HSE06 predicts that the (100) surface of intermetallic MoRh$_{4}$Pt$_{4}$ (I4/mmm) (film thickness 8.2 Å) (remark: doubtful: it includes the strain energy of another functional's geometry) has a surface energy per unit area of 2.57 J/m^2. PBEsol gives intermetallic CaAg$_{2}$Zn$_{2}$ (I4/mmm) a mean density of states in a window of roughly ±0.4 eV centred on E$_{F}$ of 0.433 states/eV per atom. HSE06 predicts that a neutral Sn interstitial in Ba2LaPd4Sn3 (P-4m2) (30-atom cell, from the pure elements) (remark: doubtful: it includes the strain energy of another functional's geometry) has an E$_{f}$ of 1.00 eV. r2SCAN gives intermetallic TaCoNi$_{2}$ (I$\bar{4}$m2) an a-axis lattice constant of 3.633 Å, a cell parameter along the c axis of 7.240 Å, a calculated density of 12.42 g/cc, a ⟨d$_{NN}$⟩ of 2.564 Å and a minimum atomic pair distance r$_{min}$ of 2.564 Å.